Calculated properties

| Compound | Symmetry | Theory | Net magnetic moment [μB per atom] |
|---|---|---|---|
| Mn3Cd2O8 | C2/m, monoclinic | r2SCAN+U | 0.7 |
| PdNiFe2N | P4/mmm, tetragonal | DFT-r2SCAN | 1.3 |
| ZnPd2Ti3 | P4mm, tetragonal | DFT-r2SCAN | 0.2 |
| HfU3Tl3S8 | R-3m, rhombohedral | r2SCAN+rVV10 | 0.0 |
| Ga5FeLa3 | P-62m, hexagonal | DFT-r2SCAN | 0.0 |
| Al3PtY10 | P6_3/mmc, hexagonal | DFT-r2SCAN | 0.2 |
| Mg2ScLa | P4/mmm, tetragonal | DFT-r2SCAN | 0.0 |
| Zn4Ru | I4/m, tetragonal | DFT-r2SCAN | 0.0 |
| Al4Co2Sc5 | Pbam, orthorhombic | DFT-r2SCAN | 0.0 |
| CdFeTiP3O12 | R3c, rhombohedral | r2SCAN+U | 0.0 |
| Fr2AuO2 | I4/mmm | r2SCAN+rVV10 | 0.2 |
| TiSc2MnO6 | P2_1/c, monoclinic | r2SCAN+U | 0.0 |
| Ga7CoLa2 | P-4m2, tetragonal | DFT-r2SCAN | 0.0 |
| elpasolite PuNaCs2Cl6 | - | r2SCAN+U | 0.5 |
| C8H12FeK2N12 | R-3, rhombohedral | r2SCAN+rVV10 | 0.0 |
| Co4HfB | P6/mmm, hexagonal | DFT-r2SCAN | 0.0 |
| InSc4 | I4/mmm, tetragonal | DFT-r2SCAN | 0.0 |
| Ta2AgO6 | C2/m, monoclinic | DFT-r2SCAN | 0.0 |
| Fe8TaSc3 | P3m1, trigonal | DFT-r2SCAN | 1.2 |
| Eu2PBr | R-3m, rhombohedral | r2SCAN+rVV10 | 3.5 |
| CeCa2NaO4 | I4/mmm, tetragonal | r2SCAN+U | 0.0 |
| Zn5AgCo2Sc2 | P4/mbm, tetragonal | DFT-r2SCAN | 0.0 |
| Rb2K2PdO4 | C2/m | DFT-r2SCAN | 0.0 |
| Sc4Sr | I4/mmm, tetragonal | DFT-r2SCAN | 0.0 |